First-principles data

DFT-LDA run on polar o-Hf0.5Zr0.5O2 with 12.5% of the cations replaced by Y and 3.12% of the O sites left vacant as compensation, no applied stress, random alloy modelled by one Hf14Zr14Y4O62 SQS, single-domain, axis convention: 1 the longest axis, 3 parallel to P on the fluorite-referenced branch (remark: not checked against measurements) finished: piezoelectric stress constant e31 = 0.64 C/m², piezoelectric stress constant e32 = -1.03 C/m², piezoelectric stress constant e15 = 0.32 C/m², piezoelectric stress constant e24 = 0.94 C/m²
DFT (PBEsol) run on MgO:Be (rock salt, 2 Be_Mg in 16 f.u.), single SQS, (111) film under +2% biaxial strain, space group P1 (remark: not checked against measurements) finished: lowest zone-centre optical mode frequency (32-atom cell, LO–TO splitting neglected) = 183 cm-1, highest zone-centre optical phonon frequency in the 32-atom cell without LO-TO splitting = 862 cm-1
ωB97M-V//r2SCAN+rVV10 run on α-cristobalite SiO2(101) with 4.9 single silanols per nm², reaction O-SiH(NMe2)2* + O3 → O-Si(NMe2)2(OOOH)* (oxidant's insertion; following O-H* + SiH(NMe2)3 → O-SiH(NMe2)2* + HNMe2; the grafted Si is bonded to one O of the surface), 1.63 nm² cell (remark: not checked against measurements) finished: ΔE_ads before reaction (negative if bound) = -0.15 eV, reaction energy ΔE, separated reactants → product = -4.04 eV, energy change from the separated reactants to the product, at the best site located = -4.13 eV
r2SCAN+rVV10 run on Nd-doped, O-deficient anatase TiO2 (2 Nd_Ti + 1 V_O in 8 f.u.), lowest-energy configuration found, zero stress, space group P1 (remark: not checked against measurements; the anatase cell is probably only metastable; the anatase cell is partly reconstructed) finished: effective coordination number of Nd = 6.3, maximum deviation of neodymium from its ideal crystallographic position = 0.88 Å, maximum deviation of oxygen from its ideal crystallographic position = 1.41 Å
r2SCAN meta-GGA run on low-density non-crystalline InGaZnO4 (mass density 4.75 g/cm³), In atom (bonded to 4 O and 1 H; to 4 O without the defect; 2.28 Å from the defect) at interstitial H (charge -1; as H on metal; nearest metals Ga at 1.6 Å, In at 2.3 Å, Zn at 2.7 Å, Ga at 3.0 Å and Ga at 3.0 Å) (remark: such values missed their lab check, which had only other elements; a learned potential made the glass; usually not the lowest form at this charge; includes a lasting rearrangement of the glass) finished: ¹¹⁵In NMR quadrupolar coupling parameter C_Q = 258 MHz, EFG tensor asymmetry = 0.39
PBE0-D3(BJ)//ωB97X-D3(BJ) run on gas-phase bond fission of IrClBr2 yielding IrClBr + Br (remark: not checked against measurements) finished: bond cleavage energy at 0 K = 2.15 eV
r2SCAN-D4//ωB97X-D3(BJ) run on the gas-phase dissociation YCl3 → YCl2 + Cl (remark: not checked against measurements) finished: bond cleavage energy at 0 K = 5.32 eV
HSE06 ΔSCF on r2SCAN+rVV10 geometries run on OH-terminated m-ZrO2(-111) (4.5 bridging OH nm⁻²), surface Zr atom (bonded to 6 O, and to O of the adsorbate; 1.7 Å below the adsorbate-free surface's top heavy atom) beside intact adsorbed MeOH, θ = 0.75 nm⁻² (remark: its lab check passed, but had no case like this; its calibration, in a metal, may not carry over; a bond of the surface opens; less sure for a transition metal in a compound) finished: Zr 3d5/2 core-electron binding energy (CEBE) from the adsorbate-free substrate's vacuum level on a scale anchored to one measured line = 186.19 eV
transition-state theory on r2SCAN+rVV10 run on β-Si3N4(0001) with mixed OH/NH termination (6.0 and 6.0 groups per nm², respectively), tricarbonyl(trimethylenemethane)ruthenium adsorbed, slab cell with a surface area of 1.50 nm² (remark: not checked against measurements; the slab has a lower form) finished: activation energy for molecular desorption from the Arrhenius equation at 250 °C = 0.55 eV, log10 of the frequency factor for molecular desorption in s⁻¹ at 250 °C = 17.3, log10 of the first-order rate constant for molecular desorption in s⁻¹ at 150 °C = 10.7, log10 of the first-order rate constant for molecular desorption in s⁻¹ at 250 °C = 12.0, log10 of the first-order rate constant for molecular desorption in s⁻¹ at 350 °C = 12.8
HSE06 on r2SCAN+rVV10 geometries run on polar o-ZrO2 with 3.12% of the cations replaced by Mg and 1.56% of the O sites left vacant as compensation, film orientation (111), 0% biaxial strain, single quasi-random Zr31MgO63 supercell, lowest unconstrained path located for switching 32 formula units (remark: not checked against measurements; its saddle is one of uniform reversal) finished: polarization switching barrier = 29.3 meV per formula unit
HSE06 on r2SCAN+rVV10 geometries run on polar Pca2₁ HfO2 with cation-site Y and anion-site F fractions of 12.5% and 6.25% respectively, mechanically free, single SQS configuration Hf28Y4O60F4, uniform polarization flip, spacer layers turn polar and polar layers turn into spacers (remark: not checked against measurements; may be too low, as this method's own top may lie elsewhere; another path to the same state is lower) finished: polarization switching barrier = 73.4 meV per formula unit
TASK on r2SCAN+rVV10 geometries run on tetragonal P4mm KNbO3(001) ferroelectric capacitor with Ag(001) electrodes under short-circuit boundary conditions, 17 cation planes thick, ending in NbO2, fcc Ag strained to fit the film, abrupt single-domain model, polarity named as it started (remark: the same calculation in HSE06 missed its lab check; the film lost most of its polarization as it relaxed; sensitive to the k-mesh; carriers spilled into the film in r2SCAN+rVV10, so barriers and fields reflect a pinned band edge, not the interface; rough, as the potential in the film isn't linear) finished: n-type SBH (polarization away from the interface) = -0.45 eV, n-type Schottky barrier with polarisation pointing towards the interface = -0.40 eV, hole Schottky barrier height with polarization pointing away from the interface = 2.85 eV, hole SBH at the interface on the head side of the polarization vector = 2.80 eV
r2SCAN+rVV10 run on Ru(0001) with one hcp-bound O atom per four top-layer Ru atoms (2×2 periodicity), O atom (in ClMoO2; bonded to Mo, and to Ru of the surface; one of 2 alike) of reacted MoO2Cl2 (split into ClMoO2 (on O and Ru) and Cl (on Ru)), θ = 0.99 nm⁻² (remark: other products may be lower) finished: length of the O–Mo bond = 1.79 Å, length of the O-Ru bond to the substrate = 2.03 Å, height above the topmost non-hydrogen atom of the adsorbate-free surface = 0.8 Å
HSE06 hybrid DFT run on substitutional N at the O site in a-InGaZnO with In:Ga:Zn = 4:2:3, O site, bond lengths before defect formation: 1.80 Å to Ga, 1.89 Å to Zn, 2.14 Å to In, εF at CBM, vs. ½N2 and ½O2 (remark: a learned potential made the glass; not checked against measurements, and a related check on crystals missed; a single hole may be bound too weakly; one site in one model) finished: ΔEf (charge 0) = 4.89 eV
r2SCAN+rVV10 run on bare Mo(110), reaction CHO2* → H* + CO2 at a full inhibitor layer of HCOOH (bound by HCOOH → CHO2* + ½ H2; 7.2 per nm²), 1.54 nm² cell finished: qB(reacting C, TS) from Bader charge analysis = 1.55 e, qB(reacting H, TS) from Bader charge analysis = -0.17 e
ωB97M-V//ωB97X-D3(BJ) run on gaseous BCl(AsH3), name: (arsine)chloroboron finished: rms radius of the orbital vacated by ionization without geometry relaxation = 2.1 Å
RPBE + transition-state theory with a kT/h prefactor run on SiO2/Si(001) interface (model 2), Si dangling bond (backed by three Si, a centre of the Pb family) near the interface, 1.1 Å into the Si from interface 1, total charge 0, reaction: Si• + H2 → Si-H + H (remark: one path at one site in one model; the released atom ends up bonded, not free; the same calculation in HSE06 missed its lab check) finished: order of magnitude, log10(k/s⁻¹), of the forward rate with zero-point vibrational energy correction at 125 °C = 5.1, order of magnitude, log10(k/s⁻¹), of the forward rate with zero-point vibrational energy correction at 400 °C = 8.5
ωB97M-V//ωB97X-D3(BJ) run on WF5⁻ formation through loss of neutral NCO in DEA to gaseous WF5(NCO) (remark: not checked against measurements; far from the other functionals) finished: thermodynamic threshold (T = 0 K) = 1.20 eV
scalar-relativistic r2SCAN run on an isolated pair of neutral O and Re atoms, lowest electronic state found, the interaction energy over the bare nuclei's repulsion (remark: not checked against measurements; lacks spin-orbit coupling, which matters here) finished: screening function Φ(R = 0.8 Å) = 0.0134, screening function Φ(R = 0.9 Å) = 0.00841, screening function Φ(R = 1 Å) = 0.00512, screening function Φ(R = 1.1 Å) = 0.00283, screening function Φ(R = 1.2 Å) = 0.00127, screening function Φ(R = 1.3 Å) = 0.000221
ωB97X-D3(BJ) run on gaseous TaCl(NH2), name: amidochlorotantalum (remark: a ground state's spin is unsure) finished: Hirshfeld partial charge on tantalum = 0.29 e, Hirshfeld partial charge on chlorine = -0.19 e, stockholder (Hirshfeld) charge on the amido ligand = -0.09 e, Hirshfeld spin density on Ta = 0.99, Hirshfeld spin density on Cl = 0.01, Hirshfeld spin density on the amido ligand = 0.00
r2SCAN+rVV10 run on H/Si0.5Ge0.5(100)-(2×1) (two H per dimer, one on each atom), reaction Ge-H* + Ge2H6 → Ge-GeH3* + GeH4, slab cell with a surface area of 1.22 nm² (remark: one random arrangement of the alloy) finished: dTS(H–Ge) of the bond formed in the reaction = 1.67 Å, Ge-Ge separation at the saddle point (bond formed in the reaction) = 3.13 Å, dTS(Ge–H) of the bond cleaved in the reaction = 1.91 Å, Ge-Ge distance at the transition state, for a bond that the reaction breaks = 2.92 Å, lower bound on the magnitude of the imaginary vibrational frequency at the transition state = 313 cm-1
r2SCAN molecular dynamics run on (0001)-oriented graphite, one impact of a neutral 56 eV Ar atom, incident along the normal, aimed at a point 0.1 Å from the highest C atom, on a line that passes 0.10 Å from C at the top and 1.36 Å from C at the top, slab at 0 K, depths below the host's highest atom, negative above it (remark: the total energy wasn't well conserved; one trajectory, not a mean) finished: lattice kinetic energy of the slab at time 170.4 fs = 24.01 eV, lattice kinetic energy of the slab at time 414.2 fs = 16.08 eV
DFT (PBEsol) run on Pca2₁ ZrO2 with 6.25% Sn on the cation sites, cell relaxed to zero stress, single Zr30Sn2O64 SQS, lowest-energy polarization inversion path found with no imposed uniformity, 32 f.u. (remark: not checked against measurements; the saddle is unconfirmed) finished: polarization switching barrier = 34.3 meV per formula unit
scalar-relativistic r2SCAN run on an isolated pair of neutral Rh and Hg atoms, lowest electronic state found finished: HOMO eigenvalue at an interatomic distance of 0.4 Å = -4.23 eV, HOMO eigenvalue at an interatomic distance of 0.45 Å = -4.80 eV, HOMO eigenvalue at an interatomic distance of 0.5 Å = -4.95 eV, HOMO eigenvalue at an interatomic distance of 0.6 Å = -5.72 eV, HOMO eigenvalue at an interatomic distance of 0.7 Å = -5.77 eV, HOMO eigenvalue at an interatomic distance of 0.8 Å = -5.92 eV
r2SCAN + Kubo-Greenwood on PBEsol geometries run on Mo2N (I4_1/amd, tetragonal), vacancies created by randomly removing N atoms, mean over directions with stationary atoms, defect-to-lattice-site ratio 12.0:100, or 36% of the nitrogen positions (remark: not checked against measurements; the perfect host distorts too; even the perfect host changes shape in PBEsol, so it may not keep this structure; a cell changed shape, which a film might not allow) finished: residual electrical resistivity = 81.5 μΩ cm, residual resistivity per unit defect concentration = 6.8 μΩ cm per % of sites
B3LYP-D4/C-PCM run on the first intermediate in the aqueous cleavage of the Si-N bond of Si(NHSiH3)F2-NHSiH3 (a cluster model of silicon nitride) by HF2⁻, 3 further explicit waters, etchant at 1 mol/L, associative path; at this point: adduct finished: Si–N_LG distance (LG: leaving group) = 1.750 Å
r2SCAN meta-GGA run on Cu (Fm-3m, cubic), free-standing (110) slab, 0.76 nm thick,, number of atomic layers N = 6 (remark: this method missed its lab check on elements' work functions) finished: WF = 4.45 eV
rev-vdW-DF2 run on SiCH3 adsorbed on W(110) finished: q_ads (Bader) = -0.19 e, work-function difference between the surface with and without the adsorbate, one adsorbate per 1.14 nm² = -0.33 eV, highest adsorbate normal-mode frequency (harmonic approximation) = 3032 cm-1
ωB97X-D3(BJ) run on the transition state of the gas-phase oxidative addition Co(CO)2(NO) + CH3CH2I → Co(C2H5)I(CO)2(NO), singlet path (remark: spin-contaminated) finished: modulus of the imaginary frequency ω‡ = 613 cm-1, Hirshfeld charge of the first reactant fragment = -0.05 e, magnitude of the net spin population on the first reactant's atoms = 0.20
harmonic transition-state theory on optB88-vdW//rev-vdW-DF2 run on the reaction CH2NC* → CH2* + CN* on Ni-terminated δ-Ni2Si(100) (axes b < a < c) (remark: the same calculation in rev-vdW-DF2 missed its lab check on barriers) finished: base-10 logarithm of the forward reaction rate constant in s⁻¹ at 200 °C = 4.8, base-10 logarithm of the forward reaction rate constant in s⁻¹ at 300 °C = 6.2, base-10 logarithm of the forward reaction rate constant in s⁻¹ at 400 °C = 7.1, log10 of the backward rate constant in site⁻¹ s⁻¹ at 300 °C and unit coverages = 2.9
r2SCAN+rVV10 run on 5-layer stack of WS2 in AbA BcB CaC AcA BaB stacking, stacking sequence read from the bottom up, capital letters denote anions finished: lattice constant set equal to that of the freestanding monolayer = 3.173 Å
r2SCAN ΔSCF on r2SCAN+rVV10 geometries run on Si(100)-(2×1), with one NH2 and one H on each dimer, and every NH2 on the same side of the row, surface N atom (bonded to 2 H and Si, and to Mo of the adsorbate; 0.1 Å below the adsorbate-free surface's top heavy atom; N-Si 1.80 Å, N-adsorbate Mo 2.35 Å) beside intact adsorbed MoO2Cl2, coverage 0.85 per nm² (remark: its lab check passed, but had no case like this; at best metastable, as a reacted form is lower) finished: N 1s core-electron binding energy (CEBE) from the adsorbate-free substrate's vacuum level on a scale anchored to one measured line = 403.13 eV